Computed values

r2SCAN meta-GGA gives a Zn atom (bonded to 4 O; 2.81 Å from the defect) at an O vacancy holding two H (charge +2; as one H on metal and a hydroxyl; the missing O was bonded to 2 In and 2 Zn; nearest metals Zn at 1.8 Å, Zn at 2.3 Å, In at 2.5 Å, In at 2.6 Å and Zn at 2.8 Å) in amorphous In-Zn oxide (In:Zn = 1:3) (remark: not checked against measurements; a learned potential made the glass; without the cell's charged background, about 0.2 eV higher per unit of positive charge; with the core hole its sign may differ) an initial-state Zn 1s core-level shift (CLS) from the mean Zn binding energy in the defect-free film of 0.13 eV and an initial-state Zn 1s core-level binding energy shift relative to the same atom in the defect-free structure of 0.34 eV. r2SCAN meta-GGA gives a Zn atom (bonded to 4 O; 3.97 Å from the defect) at an O vacancy (charge 0; the missing O was bonded to 2 In and 1 Ga; nearest metals In at 1.7 Å, In at 1.8 Å, Ga at 2.2 Å, Ga at 2.9 Å and In at 3.4 Å) in reduced-density amorphous InGaZnO₄ (ρ = 5.24 g cm⁻³) (remark: not checked against measurements; a learned potential made the glass; with the core hole its sign may differ) an initial-state Zn 1s core-level shift (CLS) from the mean Zn binding energy in the defect-free film of 0.10 eV and an initial-state Zn 1s core-level binding energy shift relative to the same atom in the defect-free structure of -0.09 eV. r2SCAN meta-GGA gives a Zn atom (bonded to 4 O; 3.84 Å from the defect) at interstitial H (charge -1; as H on metal; nearest metals Zn at 1.7 Å, In at 1.8 Å, In at 3.1 Å, Zn at 3.1 Å and In at 3.3 Å) in amorphous In-Zn mixed oxide with a molar In-to-Zn ratio of 1:1 (remark: not checked against measurements; a learned potential made the glass; usually not the lowest form at this charge; includes a lasting rearrangement of the glass; without the cell's charged background, about 0.2 eV higher per unit of positive charge; with the core hole its sign may differ) an initial-state Zn 1s core-level shift (CLS) from the mean Zn binding energy in the defect-free film of -0.08 eV and an initial-state Zn 1s core-level binding energy shift relative to the same atom in the defect-free structure of 0.10 eV. r2SCAN meta-GGA gives a Zn atom (bonded to 4 O; 2.55 Å from the defect) at an O vacancy (charge +2; the missing O was bonded to 3 In and 1 Zn; nearest metals In at 2.1 Å, In at 2.4 Å, Zn at 2.5 Å, In at 2.8 Å and Zn at 3.1 Å) in amorphous In-Ga-Zn oxide (In:Ga:Zn = 2:1:1) (remark: not checked against measurements; a learned potential made the glass; includes a lasting rearrangement of the glass; without the cell's charged background, about 0.2 eV higher per unit of positive charge; with the core hole its sign may differ) an initial-state Zn 1s core-level shift (CLS) from the mean Zn binding energy in the defect-free film of -0.43 eV and an initial-state Zn 1s core-level binding energy shift relative to the same atom in the defect-free structure of 0.03 eV.